Simulation summary

Crystal; Symmetry; System; Functional; Remark; Result; experiment
delafossite YCuO2; R-3m; +3% biaxial strain in the (0001) plane, other dimensions held; B3LYP; -; calculated band gap 4.50 eV; unstrained YCuO2 (phase not stated): optical gap 3.5 eV
Nb₆MnAl; #200; -; rMS-RPBEl; -; density of states within about 0.2 eV of the Fermi level 0.660 states/eV per atom; -
C₃H₆N₁₀Te₃; #1; at 2 GPa; HSE06+D3(BJ); doubtful; calculated band gap 0.41 eV; -
AlB2-type MnB₂; -; -; SCAN; -; net moment 0.00 μB/atom; saturation moment per atom 0.0833 μB (AlB2 type, bulk magnetic measurements)